We ran r2SCAN meta-GGA on Ti2NbRe (F-43m) and found that its atomic volume is 16 Å^3/atom.
When CdCaS2 (R-3m) is calculated with a calculation of effective masses (r²SCAN on HSE06's structure, without spin-orbit coupling), the lowest hole effective mass in any crystal direction is 0.54 m_e, the mh* along the heaviest direction is 1.39 m_e, the energy separation to the next band at the valence band maximum is 0.00 eV, the smallest r²SCAN direct gap between the first and second conduction bands near the band edge is 1.60 eV and the smallest energy separation to the next band among states near the valence band maximum is 0.00 eV.
We ran HSE06 hybrid DFT on AlOCl (Pca21) and found that its calculated lowest direct bandgap is 5.62 eV.
We ran GGA-PBEsol on Ba2Pt4Sb2S (P-3m1) and found that its magnetization M is 0.0 μB per atom.
We ran r²SCAN+rVV10 on CdScLiP2 (P3m1) and found that its ΔEf is -0.9 eV per atom.
We ran GGA-PBE on Sn2In5Ca (I4/mmm) and found that its magnetization M is 0.0 μB per atom.
We ran GGA-PBE on AgBaK (Cmcm) (wavelength: 530, thickness: 10) and found that its CIELAB b* is 7, its chroma √(a*² + b*²) is 7, its flat-surface solar absorptance is 41 %, its luminous transmittance T_lum at a film thickness of 10 nm is 62 % and its width of the hyperbolic energy window is 0.00 eV.
We ran r2SCAN meta-GGA on TaTiZr2P2 (P-4m2) and found that its atomic volume is 17 Å^3/atom.
We ran r2SCAN meta-GGA on CoSr2SeO6 (Fm-3m) and found that its electron DOS mass is 0.33 m_e, its smallest principal value of the conduction-band effective mass tensor is 0.34 m_e, its electron effective mass in the heaviest direction is 0.34 m_e, its CB to CB+1 separation ΔE at the CBM k-point is 0.96 eV, its valence-band DOS effective mass is 12.53 m_e and its lowest hole effective mass in any crystal direction is 5.92 m_e.
We ran PBEsol, for the best-conducting or the mean polarisation on Pb2Pd (Fm-3m) (wavelength: 633, thickness: 10) (remark: above a zero of ε1 at 3.82 eV that is too damped to count) and found that its Epl of the lowest plasmon mode (best-conducting or average polarization) is 11.87 eV.
We ran r²SCAN+rVV10 on zinc-blende CdTe (F-43m) and found that its magnetization M is 0.0 μB per atom.
We ran HSE06 hybrid DFT on CuRbTe (Pnma) and found that its calculated lowest direct bandgap is 1.33 eV.
We ran r2SCAN meta-GGA on OsCrTa2 (Fm-3m) and found that its magnetization M is 0.0 μB per atom.
When sodium yttrium molybdate (I-4) is calculated with HSE06 hybrid DFT, the magnetization M is 0.0 μB per atom.
We ran GGA-PBEsol on CaSr6H12Br2 (P-6) and found that its density is 3.75 g cm⁻³.
When NiK2F5 (P4/mmm) is calculated with r²SCAN+U, the density is 3.00 g cm⁻³ and the formation energy ΔEcp relative to the most competing phases is 1 meV/atom.